Sc4BBi2 [I4/mmm], Sb substituting for Bi, 1 in 10
functional: DFT-r2SCAN
substitutional energy: -0.51 eV

MnPd5Ga [P4/mmm], Ag substituting for Pd (12-fold site), 1 in 20
functional: DFT-r2SCAN
remark: doubtful: it includes the strain energy of another functional's geometry
substitutional energy: 0.10 eV

intermetallic Ru3CoAgAl5 [Cm, No. 8], nickel at the ruthenium position (next to 1 Ag, 7 Al, 2 Co and 4 Ru), site fraction 1/9
functional: PET-OMat-S (machine-learned potential)
substitutional energy: 0.42 eV

intermetallic RhCoAl2 [Fm-3m, No. 225], gallium at the cobalt position, site fraction 1/8
functional: AM05
substitutional energy: 2.07 eV

intermetallic Mg5Sc3 [Cmmm, No. 65], manganese at the scandium position (14-fold site), site fraction 1/12
functional: DFT-HSE06
substitutional energy: 0.48 eV

intermetallic TaMo15 [Pm-3m, No. 221], niobium at the molybdenum position (site 2 of 4), site fraction 1/30
functional: DFT-PBEsol
substitutional energy: -0.40 eV

eta2-AlCu [C2/m, No. 12], palladium at the copper position (site 2 of 3), site fraction 1/15
functional: DFT-r2SCAN
substitutional energy: -1.24 eV

SrPdSn3 [I4mm], Ca substituting for Sr, 1 in 5
functional: DFT-r2SCAN
substitutional energy: 0.54 eV

FrAt [Pm-3m, No. 221], iodine at the astatine position, site fraction 1/16
functional: LAK
remark: doubtful: it includes the strain energy of another functional's geometry
substitutional energy: -0.25 eV

BeSe (beryllium selenide) [P-3m1, No. 164], sulfur at the selenium position, site fraction 1/18
functional: rMS-RPBEl
remark: doubtful: it includes the strain energy of another functional's geometry
substitutional energy: -0.42 eV

intermetallic HfCo3Al2 [P-3m1, No. 164], iridium at the cobalt position (next to 4 Al and 4 Hf), site fraction 1/18
functional: DFT-HSE06
remark: doubtful: it includes the strain energy of another functional's geometry
substitutional energy: -1.66 eV

ordered In0.4Al0.6P [Cm, No. 8], gallium at the aluminum position (site 2 of 3), site fraction 1/9
functional: PET-OMAD-S (machine-learned potential)
substitutional energy: 0.37 eV

intermetallic Fe6Co5Pt [P-3m1, No. 164], nickel at the iron position (next to 8 Co and 6 Fe), site fraction 1/18
functional: DFT-PBEsol
substitutional energy: 0.16 eV

intermetallic TaVW4Mo2 [P-4m2, No. 115], zirconium at the tantalum position, site fraction 1/4
functional: BEEF-vdW
substitutional energy: 0.65 eV

TlSe-type InGaTe2 [I4/mcm], Cd substituting for Ga, 1 in 8
functional: DFT (LDA)
remark: doubtful: it includes the strain energy of another functional's geometry
substitutional energy: 0.04 eV

La5P4S [C2/m], B substituting for P (site 1 of 2), 1 in 12
functional: PET-OMat-S (machine-learned potential)
substitutional energy: 4.30 eV

ordered BaIn2.5Al1.5 [C222, No. 21], tin at the aluminum position (5-fold site), site fraction 1/9
functional: DFT-PBEsol
substitutional energy: -0.14 eV

K2Mo3As3 [P-6m2], W substituting for Mo (site 2 of 2), 1 in 12
functional: optB86b-vdW
remark: doubtful: it includes the strain energy of another functional's geometry
substitutional energy: 0.34 eV

Co3Si2 (cobalt silicide) [P-3m1, No. 164], aluminum at the silicon position, site fraction 1/12
functional: PET-MAD-S 1.6 (machine-learned potential)
substitutional energy: 0.90 eV

intermetallic Sr3Cu9Al2 [C2/m, No. 12], iron at the copper position (4-fold site), site fraction 1/18
functional: r2SCAN+rVV10
substitutional energy: 0.66 eV

Fe6Si (iron silicide) [R-3m, No. 166], cobalt at the iron position (next to 8 Fe), site fraction 1/24
functional: DFT-r2SCAN
substitutional energy: -0.18 eV

In6Ga2As5Sb3 [Pm], Si substituting for As (site 3 of 5), 1 in 10
functional: DFT-PBEsol
substitutional energy: 1.09 eV

ordered Cs0.75Na0.25Pb [P21/m, No. 11], antimony at the lead position (5-fold site), site fraction 1/16
functional: MACE-MPA-0 (machine-learned potential)
substitutional energy: -0.22 eV

Zr8C3N2 [C2/m], O substituting for C (site 2 of 2), 1 in 6
functional: DFT-PBEsol
substitutional energy: -3.07 eV

Ra2PbTeO6 [Fm-3m, No. 225], aluminum at the lead position, site fraction 1/4
functional: r2SCAN+rVV10
remark: doubtful
substitutional energy: -0.87 eV

Mg12PtIn3 [P4/mmm], Hg substituting for In (site 2 of 2), 1 in 6
functional: AM05
remark: doubtful: it includes the strain energy of another functional's geometry
substitutional energy: -0.44 eV

MgCu2SiS2Se2 [Fmm2, No. 42], indium at the silicon position, site fraction 1/4
functional: PET-OMAD-S (machine-learned potential)
substitutional energy: 0.49 eV

ε-FeSi [P213], V substituting for Si, 1 in 16
functional: DFT-r2SCAN
remark: doubtful: the cells may be in different spin or electronic states, so their differences needn't come from the stated change
substitutional energy: 0.33 eV

ordered Cd0.75Hg0.25S0.5Se0.5 [R3m, No. 160], gallium at the mercury position, site fraction 1/4
functional: DFT-r2SCAN
remark: doubtful
substitutional energy: -0.51 eV

YSeF [P4/nmm, No. 129], oxygen at the fluorine position, site fraction 1/16
functional: DFT-HSE06
remark: doubtful: it includes the strain energy of another functional's geometry
substitutional energy: 2.00 eV

Th3P4-type Hf3N4, lutetium at the hafnium position, site fraction 1/24
functional: r2SCAN+D3(BJ)
substitutional energy: 1.28 eV

H2Cu3O2F4 [P21/c, No. 14], sulfur at the oxygen position, site fraction 1/8
functional: r2SCAN+rVV10
remark: not the ground state; doubtful: it includes the strain energy of another functional's geometry
substitutional energy: 2.74 eV